DFT results

Compound & Case & Functional & Remark & Result \\
\hline
defect complex of an oxygen vacancy and an added fluorine atom near the a-SiO2/a-InGaZnO4 heterointerface & in the amorphous InGaZnO4, 6.4 Å away from interface 1 & hybrid DFT (HSE06) & one site in one model & net spin polarization N↑ − N↓ in charge state +1 0.00 Bohr magnetons; length of the shortest bond formed by the F atom, with Ga, charge state +1 1.911 Å; IAO atomic charge of F for the defect in charge state +1 -0.52 e \\
CN on S's site in free-standing monolayer 2H-MoS2 & - & hybrid DFT (HSE06) & such sites, shapes and spins missed their lab check & N_↑ − N_↓ (q = +1) 0.0 Bohr magnetons; N_↑ − N_↓ (q = 0) 1 Bohr magnetons; N_↑ − N_↓ (q = -1) 2 Bohr magnetons \\
vacancy of B in free-standing monolayer h-BN & - & hybrid DFT (HSE06) & such sites, shapes and spins missed their lab check & N_↑ − N_↓ (q = -1) 2 Bohr magnetons; N_↑ − N_↓ (q = -2) 1 Bohr magnetons \\
O vacancy with added H near the interface of HfO2/SiO2 on Si0.75Ge0.25(001) strained to Si & in amorphous SiO2 on top of Si0.75Ge0.25(001), 0.1 Å away from their boundary, interface 1 & hybrid DFT (HSE06) & one site in one model & net spin polarization N↑ − N↓ in charge state 0 1 Bohr magnetons; length of the shortest bond formed by the H atom, with Si, charge state 0 1.497 Å; IAO atomic charge of H for the defect in charge state 0 -0.15 e; max. Hirshfeld spin per atom (Si, q = 0) 0.48 Bohr magnetons \\
Sn_Si in free-standing monolayer WSi2N4 & - & hybrid DFT (HSE06) & such sites, shapes and spins missed their lab check & N_↑ − N_↓ (q = 0) 0.0 Bohr magnetons; Sn–N bond length to the nearest neighbor (q = 0) 1.98 Å; Bader charge of the Sn atom in charge state 0 2.17 e; N_↑ − N_↓ (q = -1) 1 Bohr magnetons; Sn–N bond length to the nearest neighbor (q = -1) 2.18 Å; Bader charge of the Sn atom in charge state -1 1.27 e \\
Se vacancy near the interface of amorphous HfO2 on monolayer WSe2 & 1.6 Å into monolayer WSe2 from interface 1, site bonded to 3 W & HSE06+D3(BJ) & one site in one model & net spin polarization N↑ − N↓ in charge state 0 0.00 Bohr magnetons; minimum tungsten–tungsten separation across the vacancy in the 0 charge state 3.09 Å \\
interstitial H near the SiO2/Si(110) interface & interface 2, 3.4 Å deep in Si, 2 bonded Si neighbours when charged +1, 1 when charged -1 & hybrid DFT (HSE06) & one site in one model & net spin polarization N↑ − N↓ in charge state 0 1 Bohr magnetons; length of the shortest bond formed by the H atom, with Si, charge state 0 1.644 Å; IAO atomic charge of H for the defect in charge state 0 -0.10 e; max. Hirshfeld spin per atom (Si, q = 0) 0.29 Bohr magnetons \\
substitutional Zn on an Hf site near the amorphous HfO2/amorphous InGaZn4O7 interface & d = 1.0 Å from interface 1 into a-HfO2, local coordination 5 × O & hybrid DFT (HSE06) & one site in one model & net spin polarization N↑ − N↓ in charge state 0 0.00 Bohr magnetons; length of the shortest bond formed by the Zn atom, with O, charge state 0 1.895 Å; IAO atomic charge of Zn for the defect in charge state 0 1.50 e \\
an O vacancy near the interface of amorphous Al2O3 on amorphous InGaZnO4 & 6.6 Å into the amorphous InGaZnO4 from interface 2, at a site bonded to 2 Ga + 1 In + 1 Zn & hybrid DFT (HSE06) & one site in one model & net spin polarization N↑ − N↓ in charge state 0 0.00 Bohr magnetons; minimum cross-vacancy Zn-In distance, q = 0 2.75 Å \\
oxygen vacancy near the a-Al2O3/a-In3GaZn2O8 interface & at a depth of 0.4 Å in amorphous Al2O3 from interface 2, with 2 Al and 2 Zn nearest neighbors & hybrid DFT (HSE06) & one site in one model & net spin polarization N↑ − N↓ in charge state 0 0.00 Bohr magnetons; minimum zinc–zinc separation across the vacancy in the 0 charge state 2.57 Å \\
Sn_Mo defect in a free-standing 2H-MoTe2 monolayer & - & hybrid DFT (HSE06) & the spin is unsure; such sites, shapes and spins missed their lab check & N_↑ − N_↓ (q = +1) 3 Bohr magnetons \\
an adatom of Hf on free-standing monolayer 1T-HfSe2 & - & hybrid DFT (HSE06) & such sites, shapes and spins missed their lab check & N_↑ − N_↓ (q = +2) 2 Bohr magnetons; N_↑ − N_↓ (q = 0) 2 Bohr magnetons; N_↑ − N_↓ (q = -1) 1 Bohr magnetons; N_↑ − N_↓ (q = -2) 0.0 Bohr magnetons \\
Cl_S defect in a free-standing 2H-WS2 monolayer & - & hybrid DFT (HSE06) & such sites, shapes and spins missed their lab check & N_↑ − N_↓ (q = -1) 0.0 Bohr magnetons; Cl–W bond length to the nearest neighbor (q = -1) 2.55 Å; Bader charge of the Cl atom in charge state -1 -0.57 e \\
vacant O site with 2 N occupying 2 adjacent O sites, near the amorphous HfO2/amorphous InGa3Zn2O8 interface & in the amorphous HfO2, 0.2 Å away from interface 1 & hybrid DFT (HSE06) & one site in one model & net spin polarization N↑ − N↓ in charge state +2 0.00 Bohr magnetons \\
interstitial hydrogen close to the interface of Al2O3 with the (0001) face of 4H-SiC & 4.8 Å into the 4H-SiC from interface 2, the C face, (000-1), of 4H-SiC against Al2O3, bonded to 1 C + 1 Si at charge +1, bonded to 3 Si at charge -1 & hybrid DFT (HSE06) & one site in one model & net spin polarization N↑ − N↓ in charge state -1 0.00 Bohr magnetons; length of the shortest bond formed by the H atom, with Si, charge state -1 1.722 Å; IAO atomic charge of H for the defect in charge state -1 -0.29 e \\
one Br atom on free-standing graphene with a single C vacancy & where it lands & rev-vdW-DF2 on r2SCAN+rVV10 geometries & - & total magnetization 0.87 Bohr magnetons \\
N vacancy close to the Si(001)/Si3N4 interface & d = 4.3 Å from interface 2 into a-Si3N4, local coordination 3 × Si & hybrid DFT (HSE06) & one site in one model & net spin polarization N↑ − N↓ in charge state +1 0.00 Bohr magnetons; minimum silicon–silicon separation across the vacancy in the +1 charge state 2.58 Å \\
one Cl atom on free-standing monolayer h-BN with a divacancy & saddle-point configuration for penetration & rev-vdW-DF2 on r2SCAN+rVV10 geometries & bonds of the sheet break open & total magnetization 1 Bohr magnetons \\
oxygen vacancy near the a-HfO2/a-In3GaZn2O8 interface & d = 4.4 Å from interface 1 into a-HfO2, local coordination 3 × Hf & hybrid DFT (HSE06) & one site in one model & net spin polarization N↑ − N↓ in charge state 0 0.00 Bohr magnetons; minimum hafnium–hafnium separation across the vacancy in the 0 charge state 3.21 Å \\
free-standing graphene with a single C vacancy & in a periodic sheet of 71 atoms & RPBE-D3(0) on r2SCAN+rVV10 geometries & - & total magnetization 1.96 Bohr magnetons \\
near-interfacial (V_O + N) defect in the a-Al2O3/bixbyite In2O3(001) heterostructure & in the amorphous Al2O3, 1.9 Å away from interface 1 & hybrid DFT (HSE06) & one site in one model & net spin polarization N↑ − N↓ in charge state +3 2 Bohr magnetons; length of the shortest bond formed by the N atom, with O, charge state +3 1.273 Å; IAO atomic charge of N for the defect in charge state +3 0.00 e; max. Hirshfeld spin per atom (N, q = +3) 1.24 Bohr magnetons \\
vacancy of N in free-standing monolayer ZrNCl (β) & - & hybrid DFT (HSE06) & a carrier spreads over the cell; such sites, shapes and spins missed their lab check & N_↑ − N_↓ (q = 0) 1 Bohr magnetons \\
Ga dangling bond (backed by two As and one O) with added OH near the interface of Al2O3 on cation-terminated In0.5Ga0.5As(001) & 0.4 Å into In0.5Ga0.5As from interface 1 (cation-terminated top (001) face of In0.5Ga0.5As, in contact with Al2O3) & hybrid DFT (HSE06) & one site in one model & net spin polarization N↑ − N↓ in charge state 0 0.00 Bohr magnetons \\
Cl_Se point defect in unsupported puckered 2D SnSe & - & hybrid DFT (HSE06) & such sites, shapes and spins missed their lab check & N_↑ − N_↓ (q = -2) 1 Bohr magnetons; Cl–Sn bond length to the nearest neighbor (q = -2) 2.54 Å; vertical height of Cl above the outermost atomic layer of the monolayer, charge state -2 2.54 Å; Bader charge of the Cl atom in charge state -2 -0.72 e \\
substitutional Zn on an Al site near the amorphous Al2O3/amorphous InGaZn4O7 interface & d = 5.2 Å from interface 1 into a-Al2O3, local coordination 4 × O & hybrid DFT (HSE06) & one site in one model & net spin polarization N↑ − N↓ in charge state 0 1 Bohr magnetons; length of the shortest bond formed by the Zn atom, with O, charge state 0 1.877 Å; IAO atomic charge of Zn for the defect in charge state 0 1.56 e; max. Hirshfeld spin per atom (O, q = 0) 0.49 Bohr magnetons \\
Ge dangling bond (backed by two Si and one Ge) with added H near the interface of SiO2 on relaxed Si0.5Ge0.5(001) & d_int = 0.5 Å (in Si0.5Ge0.5, from interface #2) & hybrid DFT (HSE06) & one site in one model & net spin polarization N↑ − N↓ in charge state 0 0.00 Bohr magnetons \\
tellurium adatom on a single layer of GaTe in vacuum, with no substrate & - & hybrid DFT (HSE06) & such sites, shapes and spins missed their lab check & N_↑ − N_↓ (q = +1) 1 Bohr magnetons; N_↑ − N_↓ (q = 0) 0.0 Bohr magnetons; N_↑ − N_↓ (q = -1) 1 Bohr magnetons; N_↑ − N_↓ (q = -2) 0.0 Bohr magnetons \\
a Ge dangling bond (backed by two Ge and one O) near the interface of Al2O3 on Ge(001) & 0.2 Å into the Ge from interface 2, the lower (001) face of Ge against Al2O3 & hybrid DFT (HSE06) & one site in one model & net spin polarization N↑ − N↓ in charge state 0 1 Bohr magnetons; length of the shortest bond formed by the Ge atom, with O, charge state 0 1.815 Å; IAO atomic charge of Ge for the defect in charge state 0 0.64 e; max. Hirshfeld spin per atom (Ge, q = 0) 0.41 Bohr magnetons \\
an extra Ga atom in hydrogenated amorphous silicon, with 10% H & charge +1, mean over cells & DFT (r2SCAN) & a learned potential made the glass & total magnetic moment in the initial state of migration 0 Bohr magnetons; nearest-neighbour distance of Ga in the initial state of migration 2.44 Å; initial-state strain energy of the glass matrix for migration 1.09 eV \\
an extra Li atom in silicon-rich hydrogenated amorphous silicon nitride (SiN:H) with 13% H & charge +1, mean over cells & DFT (r2SCAN) & the glass is a bond-switching model & total magnetic moment in the initial state of migration 0 Bohr magnetons; nearest-neighbour distance of Li in the initial state of migration 2.02 Å; initial-state strain energy of the glass matrix for migration 0.41 eV \\
O vacancy in the near-interface region of a SiO2/Si3N4 heterostructure & d = 2.7 Å from interface 1 into a-SiO2, local coordination 2 × Si & hybrid DFT (HSE06) & one site in one model & net spin polarization N↑ − N↓ in charge state -1 1 Bohr magnetons; minimum silicon–silicon separation across the vacancy in the -1 charge state 3.30 Å; max. Hirshfeld spin per atom (Si, q = -1) 0.40 Bohr magnetons \\
H added to a threefold-coordinated Si atom (bonded to three C) near the 4H-SiC(11-20)–SiO2 interface & 0.8 Å into the 4H-SiC from interface 1 & hybrid DFT (HSE06) & one site in one model & net spin polarization N↑ − N↓ in charge state 0 0.00 Bohr magnetons \\